Calculated properties

formula, space group, system, functional, work function Φ [eV]
Ta5Ru, C2/m, "(100) surface, 9.7 Å film", SCAN+rVV10, 4.14
V, -, "(0001) slab, slab thickness of about 11 Å", DFT (PBEsol), 3.95